DFT results

Crystal, Symmetry, System, Theory, Remark, Result
4-layer stack of H-MoTe2 in AbA BcB CbC AcA stacking, -, "sites lettered from the bottom, anions in capitals", HSE06 on r2SCAN+rVV10 geometries, not checked against measurements, CBM weight on layer 1 from the bottom 16 %; CBM weight on layer 2 from the bottom 34 %; CBM weight on layer 3 from the bottom 34 %; CBM weight on layer 4 from the bottom 16 %
one C dopant at a first-layer Mo lattice site of the Mo(110) slab, -, C relaxes off the site, rev-vdW-DF2, this method missed its lab check on pure metals, "C-on-Mo formation energy E_form (chemical potentials: gas-phase CH4 − 2 H2 for C, elemental solid for Mo) 2.19 eV; segregation energy E_seg with respect to the same type of site at a depth of 4.4 Å (negative if this site is favoured) -1.43 eV"
CH3-functionalized α-cristobalite SiO2(101) with 4.9 Si–CH3 sites/nm², -, "O atom (in N2O; bonded to N, and to Si of the surface) of reacted N2O (turned into CH3N2O (with CH3 from the slab, on Si)), coverage 0.61 per nm²", r2SCAN+rVV10, other products may be lower, interatomic distance between bonded O and N atoms 1.50 Å; distance from adsorbate O to the bonded surface Si atom 1.66 Å; vertical offset Δz from the highest non-H atom of the pre-adsorption surface -0.7 Å
O-site vacancy in 1:2 Ga:Zn amorphous oxide (cation atomic ratio), -, "mean over 9 sites with 1 Ga + 3 Zn around the O site, Fermi level at the conduction band minimum, against ½O2", DFT-HSE06, a learned potential made the glass; not checked against measurements, formation energy of the defect in the +2 charge state 4.33 eV; formation energy of the defect in the 0 charge state 3.64 eV
the gas-phase dissociative electron attachment e⁻ + AlMe3(NCMe) → AlMe2(NCMe)⁻ + CH3, -, NCMe: acetonitrile, r2SCAN-D4//ωB97X-D3(BJ), not checked against measurements, "E_th (thermochemical, 0 K) 2.33 eV"
an O vacancy with added NH near the interface of amorphous SiO2 on amorphous InGaZnO4 (model 2), -, 0.5 Å into the amorphous InGaZnO4 from interface 2, HISS, one site in one model; a metastable level in HSE06; the passivant doesn't stay bonded at the defect; the same calculation in HSE06 missed its lab check, "trap energy E_T − E_V for the +2/+1 transition, with respect to the a-InGaZnO4 valence band 1.72 eV; trap energy E_T − E_V for the +1/0 transition, with respect to the a-InGaZnO4 valence band 1.53 eV"
Bi adatom on free-standing monolayer 2H-WS2, -, -, rev-vdW-DF2, -, most stable charge state for E_F at midgap 0.00 e
CH3COOH* on bare Cu2O(111), -, "coverage 0.81 per nm², intact", ωB97M-V//r2SCAN+rVV10, -, "adsorption energy, negative when adsorption is favourable -1.71 eV"
amorphous Ga-Zn oxide (Ga:Zn = 1:5), -, "O atom (bonded to 4 Zn; 3.23 Å from the defect) at an O vacancy (charge +2; the missing O was bonded to 1 Ga and 3 Zn; nearest metals Zn at 2.3 Å, Zn at 2.4 Å, Ga at 2.7 Å, Zn at 2.7 Å and Zn at 3.2 Å)", DFT-r2SCAN, such values missed their lab check; a learned potential made the glass, ¹⁷O quadrupole coupling C_Q (eQV_zz/h) 2.27 MHz; electric-field-gradient (EFG) asymmetry η 0.58
4H-SiC, P63mc, "interstitial Zn (Zn_i) diffusion, path: the lowest for long-range travel within one plane, charge +2", DFT-HSE06, not checked against measurements, "lowest principal value of the migration dipole tensor, P_saddle − ⟨P_ground⟩ with the ground state averaged over its orientations (positive when it dilates the lattice) -6.3 eV; second-largest eigenvalue of the migration dipole tensor P_sad − ⟨P_gs⟩, ground state averaged over its orientations, positive sign for dilation -1.9 eV; largest eigenvalue of ΔP_ij = P_ij(saddle) − ⟨P_ij(ground state)⟩ averaged over orientations (positive for lattice expansion) 12.8 eV"
"R3c-LiNbO3, 180° wall on (10-10)", -, "the X wall, at -3% biaxial strain across the polar axis", DFT-PBEsol, -, wall width 2ξ of a tanh profile 1.8 Å
aqueous cleavage of the Si-O bond of Si(CH3)2(OSi(CH3)3)-OSi(CH3)3 by acid hydrolysis with H3O⁺, -, "3 further explicit waters, etchant at 1 mol/L, an alternative to the lowest path found, associative path", ωB97M-V/SMD//B3LYP-D4, "this method missed its lab check; probably too high, as the hydronium must stay beside the bond", Gibbs free energy of activation ΔG‡ at 25 °C for the greatest climb from the reactants or any previously reached minimum 89.3 kJ mol⁻¹